Q: What does GGA-PBEsol give for neutral antisite carbon on the nitrogen sublattice (CN) in TaTiCN (P4/mmm, No. 123) (32-atom cell)?
A: The density of states within about 0.4 eV of the Fermi level is 0.343 states/eV per atom.

Q: What does GGA-PBEsol give for Se substituting for S in a sheet of GaS (1 in 18)?
A: The ionization energy is 6.27 eV.

Task: estimate the GGA-PBEsol result for Ca2HfGeO6 (Fm-3m).
Answer: energy of formation -2.89 eV/atom

Q: What does AM05 give for a neutral In interstitial in In3P2As (C222) (24-atom cell, from the pure elements) (remark: doubtful: it includes the strain energy of another functional's geometry)?
A: The defect formation energy is 2.55 eV.

Task: estimate the GGA-PBEsol result for a (110) slab of Pd-Sn compound PdSn4 (Ccce, No. 68) (8.4 Å film).
Answer: work function 4.27 eV

Task: estimate the HSE06@PBE result for the A-type Y2O3 (11-20) surface (P-3m1, No. 164) (7.3 Å film).
Answer: ionization energy 5.60 eV

Task: estimate the GGA-PBEsol result for aluminum nitride (AlN) (under +2.4% of biaxial strain in the (0001) plane).
Answer: theoretical widest gap near the Fermi level 3.611 eV and theoretical gap between filled and empty levels 3.611 eV
As measured, unstrained AlN (wurtzite, P63mc) has a band gap of 6.2 eV (298 K).

Q: What does BLYP give for Sr2HfZrS2O4 (I4/m, No. 87) (remark: doubtful: it includes the strain energy of another functional's geometry)?
A: The energy of mixing from Sr2HfZrO6 and Sr2HfZrS6 in the I4/m structure is 93.29 meV/atom.